Calculated properties

| Compound | Space group | System | Method | Remark | Result |
|---|---|---|---|---|---|
| non-crystalline In–Ga–Zn oxide with [In]:[Ga]:[Zn] = 1:3:6 | - | Ga atom (neighbours O at 1.81, 1.84 and 1.85 Å; H at 1.73 Å; nearest metal Zn at 2.95 Å; 1.73 Å from the defect) at an O vacancy holding two H (charge +2; as one H on metal and a hydroxyl; the missing O was bonded to 1 In, 1 Ga and 2 Zn; nearest metals Ga at 1.9 Å, Zn at 2.0 Å, Zn at 2.2 Å, In at 3.1 Å and Ga at 3.5 Å) | HSE06 on r²SCAN geometries | such values missed their lab check; a learned potential made the glass | quadrupole coupling C_Q of ⁷¹Ga 27.7 MHz; field-gradient asymmetry η 0.18 |
| monoclinic HfO2 | P21/c | vanadium (V, which isn't a vacancy) on Hf's site, net spin 2 μB at charge -1 and 3 μB at charge -2 | r²SCAN | such energies were too low in their lab check | vertical photoionization energy (electron release from charge -2) 1.64 eV |
| amorphous Si3N4 with 4.3 NH2 and 4.3 NH per nm² | - | reaction N-H* + Si2Cl6 → N-SiCl3* + SiHCl3, 1.16 nm² cell | optB88-vdW//r²SCAN+rVV10 | r2SCAN+rVV10 missed its lab check on barriers; a higher saddle may lie on the way; includes a surface proton's move; its edge-sharing tetrahedra may be unusually reactive; one patch of a glass that a learned potential made; the slab has a lower form | activation barrier (from the adsorbed state) 0.74 eV |
| wurtzite-structure Al₀.₇₅Sc₀.₂₅N with 8.33% of its cation sites occupied by Ga | - | (0001) film at -3% biaxial strain, one quasi-random Al32Sc12Ga4N48 cell, uniform polarization reversal through the layered hexagonal structure | r²SCAN+rVV10 | - | spontaneous polarization (half the charge switched along c) 135.0 μC/cm²; mean travel of the anions relative to the cations 1.272 Å; effective charge of an anion over its travel -2.90 e |
| Ge (germanium) | P6₃/mmc | substitutional arsenic atom occupying the germanium site at the (0001) stacking fault of type I3 (T2), charge +1 | r²SCAN (VASP) | not checked against measurements | segregation energy (on the site nearest the fault plane, negative if bound) -0.003 eV |
| Al₇BN₈ | Cm | boron-site titanium (Ti_B), an ordered alloy | r²SCAN with HSE06 band edges | less sure for a partly filled d or f shell; the host's gap may be too narrow; this method missed its lab check | transition level above valence band (+1/0) 3.44 eV; transition level below conduction band (+1/0) 1.65 eV; transition level above valence band (0/-1) 4.43 eV; transition level below conduction band (0/-1) 0.66 eV |
| wz-AlN | - | (0001) film at -3% biaxial strain | r²SCAN+rVV10 | this method missed its lab check | electromechanical coupling kt² 2.8 % |
| decomposition of adsorbed Ti(HCl)(NH)Cl₃ to adsorbed Ti(NH)Cl₃ and adsorbed HCl on N/Ti-terminated TiN(100) | - | - | harmonic transition-state theory on RPBE//rev-vdW-DF2 | freeing the products takes more than this barrier; only an estimate, as no saddle converged; a reactant or product has no intact minimum | log10 of the forward rate constant in s⁻¹ (200 °C) 13.0; log10 of the forward rate constant in s⁻¹ (300 °C) 12.9; log10 of the forward rate constant in s⁻¹ (400 °C) 12.8 |
| free-standing rutile (P42/mnm) SnO₂(101) slab with 6 cation layers | - | with 1 HCl taken up on each face per 27 Å² cell | r²SCAN+rVV10 | not checked against measurements | mean bond length of Cl bound to 1 cation (at the surface) 2.41 Å; mean Bader charge of Cl bound to 1 cation (at the surface) -0.58 e; mean bond length of O bound to 2 cations (at the surface) 1.97 Å; mean Bader charge of O bound to 2 cations (at the surface) -1.22 e; mean bond length of O bound to 3 cations (at the surface) 2.09 Å; mean Bader charge of O bound to 3 cations (at the surface) -1.28 e |
| non-crystalline SiO₂ carrying 4.1 OH per nm² of surface | - | C atom (bonded to 3 H and C; one of 2 alike) of intact adsorbed AlMe2(OiPr), coverage 0.69 per nm² | PBEsol ΔSCF on r²SCAN+rVV10 geometries | not checked against measurements; one small patch, and a learned potential made the glass; the surface is metastable, as it has a lower form; at best metastable, as a reacted form is lower | core-level C 1s binding-energy shift (relative to C bonded to 3 H and C in gaseous AlMe2(OiPr)) 0.19 eV |
| strontium-doped ZrO₂, monoclinic P21/c polymorph, 3.12% cation-site substitution, 1.56% of O sites vacant as compensation | - | clamped to the polar phase's (111) plane at +2% biaxial strain, in its own lowest orientation, one quasi-random Zr31SrO63 cell | r²SCAN | not checked against measurements | shortest edge of the pseudocubic cell 4.999 Å; middle edge of the pseudocubic cell 5.172 Å; longest edge of the pseudocubic cell 5.360 Å |
| isolated Al⁰–Te⁰ atom pair | - | lowest electronic state found, relative to the separate atoms | scalar-relativistic MP2 | not checked against measurements | interaction energy (0.6 Å apart) 755.2 eV; interaction energy (0.7 Å apart) 466.8 eV; interaction energy (0.8 Å apart) 285.6 eV; interaction energy (0.9 Å apart) 177.4 eV; interaction energy (1 Å apart) 113.7 eV; interaction energy (1.1 Å apart) 75.18 eV |
| m-zirconium oxide | - | fluorine–silicon complex (F_O–Si_Zr), charge +1, on the O site with 3 Zr at 2.05 to 2.16 Å | r²SCAN | - | Bader charge of Zr (one atom 3.1 Å from the defect's centre) 2.67 e; Bader charge of Zr (one atom 3.2 Å from the defect's centre) 2.68 e; Bader charge of O (one atom 3.2 Å from the defect's centre) -1.36 e; Bader charge of Zr (one atom 3.3 Å from the defect's centre) 2.66 e; Bader charge of O (one atom 3.4 Å from the defect's centre) -1.30 e; Bader charge of O (one atom 3.7 Å from the defect's centre) -1.35 e |
| amorphous Al₂SiO₅ network | - | reaction Al-O + H2O → Al-OH + H-O of one molecule with one Al-O bond, at one 1.7 Å bond picked for a low transition state and for a low product, with the attacked Al bonded to 4 O, and the leaving O to 2 Al at an angle of 126° to the bond, with the molecule beside it, before it reacts | r²SCAN+rVV10 | a learned potential made the glass; other bonds change too | Bader charge of the attacked Al 2.48 e; Bader charge of the leaving O -1.60 e; Bader charge of the molecule's O -1.40 e; Bader charge of the transferred H 0.68 e |
| non-crystalline In–Ga–Zn oxide with [In]:[Ga]:[Zn] = 1:2:1 | - | O atom (bonded to 2 In, 1 Ga and 1 Zn at 1.93 to 2.27 Å), defect-free, quenched sample 2 | r²SCAN with semicore states | such values missed their lab check; a learned potential made the glass | quadrupole coupling C_Q of ¹⁷O -1.93 MHz |
| a Ga dangling bond (backed by three N) near the interface of Si3N4 on the polar faces of GaN | - | 0.6 Å into the GaN from interface 1, the Ga face, (0001), of GaN against Si3N4, total charge 0, reaction: among the atoms of Ga-H + HF, a step that breaks Ga-H, Ga-F, Si-F and N-H and forms Ga-F and H-H | RPBE | one path at one site in one model; a more direct path may be much lower; not checked against measurements | forward barrier 1.45 eV; reverse barrier 1.10 eV |